When Al2MnNi (space group P4/mmm) is calculated with PET-OMat-S (machine-learned potential), the cell volume per atom is 12.6 Å3/atom.
We ran HSE06 on LaIn2BO6 (space group R32) (on the lattice of LaGa2BO6) and found that its theoretical band gap Eg is 2.38 eV.
When HfTaN2 (space group P-6m2) (in the HfMoN2 lattice) is calculated with PBEsol, the average nearest-neighbour interatomic distance is 2.206 Å and the mean distance between the tantalum site and the 6 closest atoms is 2.190 Å.
When FeCoPd (space group P3m1) is calculated with MACE-MPA-0 (machine-learned potential), the C44 is 62.88 GPa, the ν_VRH is 0.321, the longitudinal wave velocity of the polycrystalline aggregate is 5.052 km/s, the transverse elastic wave velocity in the polycrystal is 2.592 km/s and the Debye temperature ΘD from the average sound velocity is 366.8 K.
When PbSnSeTe (space group P4/mmm) (biaxial ε∥ = -3%, (001) plane) is calculated with PBE, the strain energy is 23.79 meV per atom and the mean biaxial stress (tension positive) is -4.296 GPa.
We ran PBEsol on Li2HfO3 (space group C2/m) (+2% biaxial strain in the (001) plane) and found that its cell volume per atom is 10.9 Å3/atom.
We ran PBEsol on Al2AsP (space group P3m1) and found that its cell volume per atom is 21.7 Å3/atom.
When Sn2Pb7Si (space group R3m) is calculated with MACE-MPA-0 (machine-learned potential), the E_f is 0.29 eV/atom.
We ran LDA on ZrSnSSe3 (space group P3m1) (biaxial ε∥ = +2%, (0001) plane) and found that its theoretical band gap Eg is 0.17 eV.
We ran rSCAN on MoAl5 (space group P6322) and found that its E_f is -0.28 eV/atom.
When BaB2ZrO6 (space group R-3) (biaxial ε∥ = -1%, (0001) plane) is calculated with PBEsol, the strain energy is 1.635 meV per atom and the mean biaxial stress (tension positive) is -1.965 GPa.
When Ge3SiO8 (space group C2) (biaxial ε∥ = +0.8%, (010) plane) is calculated with PBE, the lowest zone-center optical phonon frequency (negative if imaginary) is 65.74 cm-1, the ⟨ε∞⟩ is 2.692 and the mean long-wavelength refractive index is 1.641.
We ran LDA on HfSiGeO6 (space group P2) and found that its theoretical direct gap Eg,dir is 4.500 eV.
When Hf2Mo3N5 (space group I4/mmm) is calculated with PBE, the cell volume per atom is 10.9 Å3/atom.
We ran CHGNet 0.3.0 (machine-learned potential) on ZnRh2O4 (space group Fd-3m) (-1% biaxial strain in the (001) plane) and found that its strain energy is 0.931 meV per atom and its mean biaxial stress (tension positive) is -1.380 GPa.
When RuFeNiAl (space group F-43m) is calculated with LDA, the net magnetization is 0.97 μ_B/atom.
We ran PBEsol+D3 on LiH2OBr (space group Cmcm) and found that its electron effective mass m* is 0.37 m_0.
When ScMnCo (space group Amm2) (biaxial ε∥ = -2%, (100) plane) is calculated with MACE-MPA-0 (machine-learned potential), the strain energy is 9.620 meV per atom and the mean biaxial stress (tension positive) is -5.798 GPa.
We ran r2SCAN on TaCrP8 (space group C2) (biaxial ε∥ = -2%, (001) plane) and found that its theoretical band gap Eg is 0.00 eV.
When WMoN2 (space group P-3m1) (-3% strain applied along the [1-100] axis) is calculated with PBE, the mean transverse strain ε_trans is 0.764 %.
We ran PBE on GaAlAs2 (space group Cm) (Cm order) and found that its E_f is -0.42 eV/atom.
We ran PBEsol on Si4Ge3Sn (space group Pm) (-1% biaxial strain in the (001) plane) and found that its cell volume per atom is 22.2 Å3/atom.
We ran PBE on MnZnS2 (space group Cm) (biaxial ε∥ = +0.75%, (001) plane) and found that its net magnetization is 0.00 μ_B/atom.
We ran PBEsol on B1 NaF (biaxial ε∥ = -0.75%, (111) plane) and found that its lattice parameter along the a axis is 4.613 Å, its ρ_calc is 2.841 g/cm3, its average nearest-neighbour interatomic distance is 2.307 Å, its smallest first-neighbour distance of sodium is 2.307 Å, its largest Na–ligand distance in the first coordination shell is 2.307 Å and its lattice strain Δd/d0 of the (111) planes is 0.536 %. When unstrained NaF (cubic, Fm-3m) is measured, a = 4.62 Å and the density is 2.79 g/cm³ (single crystal, 298 K).